Calculated properties

Q: What does r2SCAN+rVV10 give for an N atom (bonded to 2 C and In, and to Ga of the surface; one of 2 alike) of intact adsorbed In(NMe2)3 on amorphous InGaZnO4 with 6.9 OH groups/nm² (0.86 nm⁻² coverage) (remark: one small patch, and a learned potential made the glass; the surface is metastable, as it has a lower form)?
A: The shortest N-C bond distance is 1.46 Å, the longest N-C bond distance is 1.48 Å, the bonded N–In distance is 2.22 Å, the nitrogen–gallium bond distance to the surface is 2.02 Å and the Δz above the uppermost heavy atom of the adsorbate-free surface is 0.9 Å.

Q: What does optB86b-vdW give for a bilayer of α-In2Se3-type Ga2S3 (fourfold side down) sliding from AbBcA BcCaB to AbBcA CaAbC stacking (sites lettered from the bottom, anions in capitals) (remark: not checked against measurements; this method probably binds layers somewhat too strongly)?
A: The interlayer binding energy (in AbBcA BcCaB stacking) is 20.03 meV/Å².

Q: What does TASK on r2SCAN geometries give for Si (Fd-3m) with In on 0.781% of the Si sites (3.9×10²⁰ cm⁻³) (periodic array of neutral dopants, at the undoped r2SCAN lattice, no spin-orbit coupling) (remark: the same calculation in HSE06 missed its lab check)?
A: The calculated band gap change of the undoped host at the same hole concentration in a jellium background is 0.009 eV, the m*h,opt of the undoped host at matched carrier density with jellium compensation is 0.314 m0 and the unscreened plasmon energy of the undoped host at matched hole density in a homogeneous neutralizing background is 1.30 eV.

Q: What does transition-state theory with Eckart tunneling on r2SCAN-D4//ωB97X-D3(BJ) give for the formation of VCl3 and CH3Cl from VCl4 and CH3 via gas-phase abstraction (remark: not checked against measurements)?
A: The log10 k at 100 °C (high-pressure limit, k in cm³ molecule⁻¹ s⁻¹) is -11.1, the log10 k at 200 °C (high-pressure limit, k in cm³ molecule⁻¹ s⁻¹) is -11.2, the log10 k at 300 °C (high-pressure limit, k in cm³ molecule⁻¹ s⁻¹) is -11.3 and the log10 k at 400 °C (high-pressure limit, k in cm³ molecule⁻¹ s⁻¹) is -11.3.

Task: estimate the PBEsol on r2SCAN geometries result for Be migration by the vacancy mechanism in Mo3Al (Pm-3n) (starting from Be on Mo's site and a vacancy of Mo, whose lowest pair has Be moved to Al's site) (remark: not checked against measurements; the host rearranges differently round the pair and the lone vacancy).
Answer: solute–vacancy binding enthalpy at 0 K (positive when the pair is bound) 0.74 eV

Task: estimate the HISS result for a near-interface O vacancy with added NH, for a-SiO2 on a-InGaZnO4 (at a depth of 1.6 Å in amorphous SiO2 from interface 1) (remark: one site in one model; not checked against measurements).
Answer: binding energy of NH at the defect relative to a free NH radical (positive if bound), same charge 0 before and after 7.06 eV, energy released on attaching a gas-phase NH radical with EF midway between the VBM and CBM of amorphous InGaZnO4 3.04 eV and NH binding energy Eb (vs. free radical, EF at the a-InGaZnO4 CBM, positive = bound) 6.59 eV

Q: What does PBEsol on HSE06 geometries give for a defect pair of a tin substitutional on hafnium and a titanium substitutional on hafnium (Sn_Hf–Ti_Hf) in m-HfO2 (charge -1, spin 1/2, about C1 symmetry, nucleus: O with 3 Hf at 2.11 to 2.22 Å and 1 Ti at 2.19 Å, 2.19 Å from the atom with the most spin)?
A: The ¹⁷O isotropic hyperfine coupling constant is 0.79 MHz, the anisotropic part b of the ¹⁷O hyperfine interaction (A∥ = a_iso + 2b) is -2.01 MHz and the net spin within the atom's Voronoi cell is 0.015 electrons.

Q: What does PBEsol + Kubo-Greenwood give for a random distribution of Os on the Al sublattice of OsAl (No. 221) (6.1 per 100 lattice sites, i.e. 12% of the Al sublattice, ferromagnetic initialization, static lattice, directionally averaged) (remark: spin-orbit coupling, which is left out, would probably raise it; some moments ended antiparallel, which may not be the lowest order; relaxed without spin)?
A: The residual resistivity ρ_↑ of the spin channel parallel to the initial magnetic moments is 100 μΩ-cm and the residual resistivity ρ_↓ of the spin channel antiparallel to the initial magnetic moments is 96 μΩ-cm.

Q: What does GGA-PBEsol give for F interstitial transport along the (101) twin in C54-structured TiSi2 (a < b < c) (remark: not checked against measurements)?
A: The ΔEm ([010]) is 0.88 eV and the ΔEm ([-101]) is 0.76 eV.

Task: estimate the binary-encounter-Bethe (BEB) theory on Hartree-Fock orbitals with an ωB97M-V threshold result for gaseous TeBr(NH2) (name: amidobromotellurium) (remark: this method missed its lab check).
Answer: peak value of the total electron ionisation cross-section Q_ion 11.5 Å²

Q: What does r2SCAN meta-GGA give for an In atom (bonded to 6 O; 3.85 Å from the defect) at an O vacancy (charge 0; the missing O was bonded to 2 In and 2 Zn; nearest metals Zn at 1.4 Å, Zn at 1.5 Å, In at 2.4 Å, In at 2.6 Å and Zn at 3.6 Å) in a-InGaZnO (In:Ga:Zn = 3:1:1) (remark: not checked against measurements; a learned potential made the glass; with the core hole its sign may differ)?
A: The In 1s binding energy shift in the initial-state approximation, relative to the In mean in the pristine film is 0.02 eV and the initial-state ΔBE(In 1s) vs. the same atom without the defect is 0.09 eV.

Q: What does r2SCAN+rVV10//rev-vdW-DF2 give for the reaction Ti(N(CH3)2)2(NH3)(Cp)* → Ti(N(CH3)2)(NH3)(Cp)* + N(CH3)2* on N/Ti-terminated TiN(100) (remark: this method puts whole depositions too far uphill)?
A: The reaction energy E_rxn, non-interacting separate adsorbates is -0.36 eV.

Q: What does PBEsol on HSE06 geometries give for a vanadium substitutional on magnesium in MgO (No. 225) (charge +1, spin 1, about D4h symmetry, nucleus: O with 1 V at 2.02 Å and 5 Mg at 2.13 to 2.21 Å, 2.02 Å from the atom with the most spin, mean of 4 alike)?
A: The ¹⁷O isotropic hyperfine coupling constant is 1.65 MHz, the anisotropic part b of the ¹⁷O hyperfine interaction (A∥ = a_iso + 2b) is -2.60 MHz and the net spin within the atom's Voronoi cell is 0.020 electrons.

Task: estimate the HSE06 hybrid DFT result for Hf on Al's site next to Sr on La's site in rhombohedral LaAlO3 (R-3c) (in its lowest form at each charge) (remark: not checked against measurements).
Answer: E(0/+1) - E_VBM 0.11 eV

Task: estimate the DFT-LDA result for wurtzite AlN alloyed with Ca and Si at 16.7% and 16.7% of the cation sites, respectively (uniform switching path through layered-hexagonal, (0001) film, ε_biax = -1%, one quasirandom Al32Ca8Si8N48 cell) (remark: not checked against measurements).
Answer: polarization switching barrier 509.5 meV per formula unit, energy of the polarization-reversed state with respect to the starting state, for a fixed dopant arrangement -9.7 meV per formula unit and ferroelectric polarization Ps along c, half of the total reversal 2P_s 133.5 μC/cm²

Q: What does DFT-LDA give for cation-codoped polar orthorhombic Hf0.5Zr0.5O2 containing Al (6.25% of cation sites) and W (3.12% of cation sites) (zero stress, single Zr15Hf14Al2WO64 SQS, homogeneous polarization switching via Pbcm, O ions crossing the cation planes) (remark: the same calculation in r2SCAN+rVV10 missed its lab check; real films switch at far lower fields)?
A: The homogeneous-switching coercive field from the path's steepest slope, forward is 15.2 MV/cm and the intrinsic coercive field for backward switching, from the steepest slope of the energy path is 14.5 MV/cm.

Q: What does B3LYP-D4/C-PCM with 12 explicit outer waters give for the aqueous species Hg(C2H8N2)(OH)⁺ (T-shaped, singlet, ligand bound by 2 amine N; ligand, in any protonation state: ethylenediamine)?
A: The avg. d(Hg–N_amine) is 2.348 Å, the mean mercury–oxygen distance for coordinated OH⁻ is 2.059 Å, the H-bond count with outer waters (solute as donor) is 4 and the number of H-bonds accepted by the solute from the outer waters is 2.

Q: What does HSE06-D3(BJ)//r2SCAN+rVV10 give for the reaction B(CH3)3(g) → B(CH3)2* + CH3* (dissociative adsorption) at the two atoms of one dimer (bare Si and bare Si) on otherwise H-passivated 3C-SiC(001)-2×1 (slab model with a 1.52 nm² lateral cell) (remark: not checked against measurements)?
A: The E_ads of the unreacted molecule (negative = bound) is -0.73 eV and the overall reaction energy, from the separated reactants to the product is -2.94 eV.

Task: estimate the rev-vdW-DF2 result for a parallel bilayer of H-WTe2 on ZrS2 sliding from AbC AbA to AbC BcB stacking (stacking written from the bottom layer up, anion sites capitalized, lattice mismatch fully accommodated by strain) (remark: not checked against measurements; rough, as the gap is nearly or fully closed; sensitive to the choice of valence shells).
Answer: interlayer binding energy (in AbC AbA stacking) 22.98 meV/Å², sliding barrier (out of AbC AbA stacking) 27.55 meV per unit cell, sliding barrier per area (out of AbC AbA stacking) 2.470 meV/Å², sliding barrier (out of AbC BcB stacking) 9.50 meV per unit cell and peak interlayer shear stress (out of AbC AbA stacking) 540 MPa

Q: What does RPBE on rescaled r2SCAN geometries give for a freestanding [110]-oriented nanowire, 0.86 nm in diameter, of Nb3Al (No. 223) (24 atoms per unit cell, composition Al6Nb18) (remark: functionals differ widely on its moments)?
A: The largest atomic moment, m_max is 0.30 Bohr magnetons, the minimum local magnetic moment (negative if antiparallel to the largest) is -0.02 Bohr magnetons and the Σμ_i over all atoms in the 24-atom cell is 0.87 Bohr magnetons.

Q: What does LAK on r2SCAN geometries give for an O atom (bonded to 1 Ga and 2 Zn; to 1 Ga and 3 Zn without the defect; 1.71 Å from the defect) at interstitial H (charge +1; as a hydroxyl; nearest metals Zn at 2.3 Å, Zn at 2.4 Å, Ga at 2.5 Å, Zn at 2.8 Å and Zn at 3.0 Å) in amorphous Ga-Zn oxide (Ga:Zn = 1:2) (remark: such values missed their lab check; a learned potential made the glass)?
A: The ¹⁷O C_Q is 3.32 MHz.

Task: estimate the HSE06 hybrid DFT result for F on O's site next to a vacancy of O in theta-Al2O3 (C2/m) (charge 0, spin 1/2, on the O site with 3 Al at a mean 1.83 Å and the O site with 3 Al at a mean 1.79 Å, about C1 symmetry, nucleus: O with 4 Al at 1.79 to 2.04 Å, 3.06 Å from the atom with the most spin).
Answer: ¹⁷O principal hyperfine coupling constant (smallest in magnitude) -56.6 MHz, ¹⁷O principal hyperfine coupling constant (middle by magnitude) -56.8 MHz, principal component of A(¹⁷O) with the largest absolute value -74.9 MHz and core spin-polarisation contribution to A_iso(¹⁷O) 3.84 MHz

Q: What does r2SCAN-D4//ωB97X-D3(BJ) give for the gas-phase reaction of Pt(CH3)2(CO)2 with GeH4 giving the oxidative-addition product PtH(GeH3)(CH3)2(CO)2 (remark: the same calculation in ωB97M-V missed its lab check on transition metals' reaction enthalpies)?
A: The enthalpy change from reactants to products at 298 K is 25.9 kJ/mol.

Task: estimate the HSE06 hybrid DFT result for a defect pair of a magnesium substitutional on silicon and interstitial potassium (Mg_Si–K_i) in alpha-quartz SiO2 (charge 0, spin 1/2, about C1 symmetry, nucleus: O with 1 Si at 1.61 Å, 1 Mg at 2.03 Å and 1 K at 2.43 Å, 2.37 Å from the atom with the most spin) (remark: HSE06, which gave the structure, may spread the hole too far).
Answer: net p-electron spin within the atom's projector augmented-wave sphere 0.293 electrons